Calculations on rhombohedral Mg₂GeSiO₆ [R3] ((0001) plane strained biaxially by +1%, remaining dimensions unchanged) with DFT (r2SCAN) yield an electron effective mass of 0.41 m0.
Calculations on monoclinic YIn₃Sc₄N₈ [Pm] with DFT (PBEsol) (remark: doubtful) yield an electron effective mass of 0.41 m0.
With DFT (PBE), we obtain for rhombohedral Ga₂Sc₅N₇ [R3̄m] ((0001) biaxial strain, ε = +1%) an electron effective mass of 0.40 m0.
With revPBE, we obtain for orthorhombic MgGeO₂ [Cmc2₁] an electron effective mass of 0.41 m0.
Calculations on wurtzite aluminium antimonide ((112̄0) biaxial strain, ε = +1%) with DFT (PBEsol) (remark: doubtful) yield an electron effective mass of 0.15 m0. When unstrained AlSb (F-43m) is measured, the electron mass is 0.39 m_e (300 K).
With DFT (PBEsol), we obtain for Zn2ScAl3O8 [R-3m] an electron effective mass of 0.35 m0.
With DFT (r2SCAN), we obtain for rhombohedral SnHfZn₂O₆ [R3] ((101̄0) plane strained biaxially by +1.6%, remaining dimensions unchanged) an electron effective mass of 0.30 m0.
With DFT (PBEsol), we obtain for clinoenstatite (MgSiO3) [P21/c] (+1.6% biaxial strain in the (010) plane, other dimensions held) an electron effective mass of 0.42 m0.
Calculations on tetragonal InScN₂ [P4/mmm] with DFT (LDA) yield an electron effective mass of 0.09 m0.
Calculations on Cu3NbSe3S [R3m] (-1% biaxial strain in the (11-20) plane) with DFT (PBE) (remark: doubtful) yield an electron effective mass of 1.11 m0.
Calculations on hexagonal chromium disilicide (uniaxial strain ∥ [0001]: +2.4%) with revPBE yield an electron effective mass of 0.80 m0. Experiment gives unstrained CrSi2 (C40, P6222) an electron mass of 7 m_e (density-of-states, approximate).
Calculations on trigonal AlYN₂ [P3m1] ((0001) plane strained biaxially by -2.4%, remaining dimensions unchanged) with DFT (PBEsol) yield an electron effective mass of 0.33 m0.
Calculations on orthorhombic lead zirconate titanate 50/50 (Pb₂ZrTiO₆) [Amm2] with DFT (LDA) (remark: doubtful) yield an electron effective mass of 0.45 m0.
Calculations on trigonal Al₃P₂As [P3m1] (with the lattice vectors of Ga₃P₂As) with rSCAN yield an electron effective mass of 0.33 m0.
With rSCAN, we obtain for rhombohedral Zn₃CdMgS₅ [R3m] an electron effective mass of 0.21 m0.
Calculations on rhombohedral NbTaLi₂O₆ [R3] with DFT (PBEsol) (remark: doubtful) yield an electron effective mass of 1.21 m0.